Calculated properties

Compound, Space group, System, Method, Remark, Result
bixbyite In2O3, #206, "vanadium incorporated on the indium sublattice, charge 0, spin 1, on the In site with 6 O at a mean 2.19 Å, about C2 symmetry, nucleus: In with 6 O at 2.14 to 2.23 Å, 3.33 Å from the atom with the most spin, mean of 2 alike", PBEsol on HSE06 geometries, "rough, as it's sensitive to the k-mesh; the isotropic part lacks core polarization", indium-115 isotropic HFC constant 55.5 MHz; b(¹¹⁵In) (A∥ = a + 2b) 0.91 MHz
intermediate in the aqueous oxidation of the Si-Si bond of Si(SiH3)(OH)2-SiH3 (a cluster model of silicon) by HO2⁻, -, "6 further explicit waters, etchant at 1 mol/L, multistep oxidation; at this point: adduct", B3LYP-D4/C-PCM, -, Si–Si_LG distance (LG: leaving group) 2.389 Å
a-InGaO (In:Ga = 1:1), -, "Ga atom (bonded to 4 O at 1.82 to 2.01 Å), defect-free, quenched sample 7", DFT-r2SCAN, such values missed their lab check; a learned potential made the glass, ⁷¹Ga NMR quadrupolar coupling parameter C_Q 23.9 MHz; EFG asymmetry parameter η 0.58
gaseous SiCpCl3, -, name: trichloro(cyclopentadienyl)silane, binary-encounter-Bethe (BEB) theory on G0W0 levels//ωB97X-D3(BJ), not checked against measurements, total cross section for ionization by electron impact at 70 eV 24.6 Å²; total cross section for ionization by electron impact at 100 eV 23.6 Å²; total cross section for ionization by electron impact at 200 eV 18.3 Å²; total cross section for ionization by electron impact at 500 eV 10.5 Å²; total cross section for ionization by electron impact at 1000 eV 6.31 Å²
Q³ α-cristobalite SiO2(101) surface (4.9 SiOH nm⁻²), -, "band of the symmetric C-H stretch of CH2 bonded to C and Mo (one mode per cell) at the reacting site after the step O-MoCl4* + BEt3 → O-MoEtCl3* + BEt2Cl (earlier: MoCl5 binds at O-H and loses Cl as HCl), 1.6 nm² cell", rev-vdW-DF2, the product may have lower forms, mean bond distance of the stretching bonds 1.097 Å
"ZnS (wurtzite), Cd content 41.7% of cation sites", -, "stress-free, one quasi-random Zn28Cd20S48 cell, single domain", DFT-r2SCAN, not checked against measurements, "piezoelectric tensor element e33 0.30 C/m²; piezoelectric tensor element e31 -0.20 C/m²; piezoelectric tensor element e15 -0.15 C/m²; piezoelectric modulus e31,f of a laterally clamped film -0.31 C/m²"
β-Si3N4(0001) with 6.0 NH2 and 6.0 NH per nm², -, "Cl atom (in a molecule with no bond to the surface; bonded to Cl; accepting an H bond from N) of intact adsorbed Cl2, coverage 0.67 per nm²", HSE06 ΔSCF on r²SCAN+rVV10 geometries, "not checked against measurements; less sure, as electrons probably drifted into a level that the hole pulls down; a charge-transfer final state, so the main line may lie higher", Cl 2p3/2 BE shift (reference: Cl attached to Cl in Cl2 vapor) -4.12 eV
GeS2 in the amorphous state, -, "one Kr atom, at one cell's bottleneck, in a ring of 12 Ge and 12 S atoms, centred 2.74 Å from the nearest atom of the undisturbed glass, closest contact Kr to S 3.21 Å", rev-vdW-DF2 on r²SCAN+rVV10 geometries, not checked against measurements; a learned potential made the glass, "bottleneck energy of the easiest permeation path through the glass, relative to the permeant in vacuum 0.30 eV; ETS − E_min for diffusion (TS: highest point of the easiest path through the glass, min: lowest-energy site) 0.62 eV"
HCOO adsorbed on Mo(321) with an Cl precoverage of 7.2 nm⁻², -, 1.11 nm² cell, rev-vdW-DF2, this method missed its lab check on clean surfaces, "formation energy referenced to gas-phase H2O, CH4 and H2 0.71 eV; change in adsorption energy relative to the clean surface (positive = weaker binding) 1.14 eV"
IrSi, #62, "cobalt diffusion via vacancies, on Ir's site, paired with a vacancy of Ir, axes b < a < c, rich limits set by the pure elements or spontaneous vacancies, ignoring other compounds", PBEsol on r²SCAN geometries, the same calculation in r2SCAN missed its lab check; diffusion in real samples may be far faster, Q with thermal equilibrium vacancies (Ir-rich limit) 4.64 eV; Q with thermal equilibrium vacancies (Si-rich limit) 3.18 eV
HfO2, #29, "Si_{Hf}-N_{O}, charge 0, spin 1/2, on the O site with 3 Hf at a mean 2.10 Å, about C1 symmetry, nucleus: Hf with 6 O at 2.10 to 2.22 Å and 1 N at 2.24 Å, 2.24 Å from the atom with the most spin", DD-PBE0 on HSE06 geometries, this charge is never the stable one; the electron may be partly the host's own; the isotropic part lacks core polarization, Hf-177 isotropic HFCC -20.7 MHz; ¹⁷⁷Hf dipolar HFC A_dip (A∥ = A_iso + 2A_dip) -0.64 MHz
InGaZnO4 (R3m) with Re on 11.1% of the In sites (1.4×10²¹ cm⁻³), -, "crystal with Ga and Zn in separate layers, periodic array of neutral dopants, at the undoped r2SCAN lattice, no spin-orbit coupling", LAK on r²SCAN geometries, not checked against measurements, "calculated majority-channel Re d gap-level centroid, E − E_VBM 0.72 eV; calculated bottom of the majority-spin rhenium d band inside the band gap above the valence-band edge 0.57 eV; calculated majority-spin Re d gap-level top, E − E_VBM 0.80 eV; fractional occupation of the majority-spin Re d level within the gap 100 %; Re-projected weight of the spin-majority Re d gap state 64 %"
H interstitial in amorphous In-Sn-Zn-O (In:Sn:Zn = 4:1:1), -, mean over samples, DD-PBE0 + transition-state theory with r²SCAN prefactors, "a learned potential made the glass; the activation energy is too high, to judge by measurements on In-Ga-Zn oxides", "base-10 logarithm of the defect diffusivity in cm²/s at 100 °C, Fermi energy at the conduction band edge, with trapping at charge -1 -17.6; base-10 logarithm of the defect diffusivity in cm²/s at 200 °C, Fermi energy at the conduction band edge, with trapping at charge -1 -14.1; base-10 logarithm of the defect diffusivity in cm²/s at 300 °C, Fermi energy at the conduction band edge, with trapping at charge -1 -11.8; base-10 logarithm of the defect diffusivity in cm²/s at 400 °C, Fermi energy at the conduction band edge, with trapping at charge -1 -10.3"
•Ga≡N3 defect near the interface of SiO2 on polar-face GaN, -, "0.7 Å into the GaN from interface 1, the Ga face, (0001), of GaN against SiO2, total charge 0, reaction: Ga-Cl + H2O → Ga-OH + HCl", DFT-r2SCAN, one path at one site in one model; not checked against measurements, "barrier for the forward reaction 2.01 eV; activation energy for the reverse reaction, Ea,r 0.39 eV; energy difference between final and initial states, E_f − Ei 1.62 eV"
a-GaZnO (Ga:Zn = 5:1), -, "O atom (bonded to 3 Ga at 1.86 to 1.91 Å) (the higher in coupling of 2 such), defect-free, quenched sample 3", DFT-r2SCAN, such values missed their lab check; a learned potential made the glass, NQCC C_Q for ¹⁷O 6.33 MHz; EFG asymmetry parameter η 0.14
interface model of orthorhombic Hf0.5Zr0.5O2(100) on a-SiO2, -, Zr atom (bonded to 7 O at 2.01 to 2.63 Å; 2.5 Å from the defect's centre; 1.5 Å into the orthorhombic Hf0.5Zr0.5O2 from the interface) at an O vacancy with added N (charge +3; spin moment 2 μB; 0.1 Å into the orthorhombic Hf0.5Zr0.5O2 from the interface) in a stack, HSE06 ΔSCF, atoms' shifts narrowly missed their lab check; one small model of the interface; the alloy is an ordered stand-in; the mean of any spin-split line; includes a wider rearrangement of the stack; atoms move off their sites, Zr 3d BE shift vs. the same atom without the defect 0.75 eV
subsurface interstitial F under the Rh(100) surface, -, "1.7 F atoms/nm², most stable site 2.15 to 4.3 Å deep", rev-vdW-DF2, -, "lowest of three vibrational eigenfrequencies with only the F atom free to move 397 cm^-1; middle of the three vibrational frequencies of F (host atoms fixed) 427 cm^-1; F vib. freq. (fixed host, max. of 3 modes) 447 cm^-1"
zinc-blende GaSb, F-43m, "Si on Sb's site next to a vacancy of Sb, charge +2, Cs symmetry, local vibrational mode: the 3rd highest of 3, mainly a stretch of Ga-Si", HSE06 at r²SCAN's lattice, -, harmonic wavenumber for a supercell of 64 lattice sites with single-k-point sampling 323 cm^-1
C, Fd-3m, "S on C's site next to a vacancy of C, charge -1, spin 1/2, about D3d symmetry, nucleus: C with 4 C at 1.52 to 1.55 Å, 2.67 Å from the atom with the most spin, mean of 12 alike", DD-PBE0 on HSE06 geometries, -, "¹³C Fermi contact term a -3.89 MHz; dipolar part of the ¹³C hyperfine interaction, (A∥ − A_iso)/2 0.35 MHz; atomic spin population (Voronoi partitioning) 0.000 electrons"
"thermal ALD of NiSi2 on Si-terminated NiSi2(111) from Ni(dmap)2, then SiH3N(CH3)2", -, "doses: 10 Pa for 2 s then 100 Pa for 10 s, with 5 s purges, dmap: 1-dimethylamino-2-propoxide", a mean-field microkinetic model on r²SCAN+rVV10//rev-vdW-DF2 (worse than guessing on published processes), "this model missed its lab check; growth from the precursor alone may be false; the model has no sink for the precursor's carbon, so any that stays limits growth; saturation is unsure, as dense layers rebuild the surface; no growth of NiSi2, with solid SiO2 favoured; that may be false, as this functional puts deposition too far uphill", net Ni GPC at 100 °C 0.00 atoms/nm²; net Si GPC at 100 °C 0.010 atoms/nm²
Ru2Al3, #139, "nickel diffusion via vacancies, on Al's site, paired with a vacancy of Al, rich limits set by the pure elements or spontaneous vacancies, ignoring other compounds", PBEsol on r²SCAN geometries, the same calculation in r2SCAN missed its lab check; an upper bound; diffusion in real samples may be far faster, Q with thermal equilibrium vacancies (Ru-rich limit) 2.80 eV; Q with thermal equilibrium vacancies (Al-rich limit) 3.92 eV
a 2-atom Mg cluster on bare GaAs(110), -, unreacted with the surface, HSE06+D3(BJ)//r²SCAN+rVV10, the same calculation in r2SCAN+rVV10 missed its lab check, heaped or upright minus flat-lying energy difference 0.73 eV
"a free-standing (111) film of 5 cation layers cut from cubic (fluorite, Fm-3m) CeO2", -, with 2 × (O added as a peroxide) on each face per 51 Å² cell, r²SCAN+rVV10, not checked against measurements, "surface stress along the 7.67 Å cell edge (tensile positive) 1.48 N/m; transverse surface stress (90° to the 7.67 Å cell axis, tensile > 0) 2.50 N/m; absolute in-plane shear surface stress parallel to the 7.67 Å cell edge 0.00 N/m"
"aqueous conversion of [TeO(C2H5NO2)(OH)2] (seesaw, singlet, ligand bound by 1 carboxyl O, protonated at amine N) to [Te(C2H5NO2)(OH)4] (square pyramidal, singlet, ligand bound by 1 carboxyl O, protonated at amine N)", -, "balanced by liquid water; ligand, in any protonation state: glycinate", r²SCAN-D4/SMD//B3LYP-D4 with no outer waters, not checked against measurements, standard ΔG at 25 °C 23.4 kJ mol⁻¹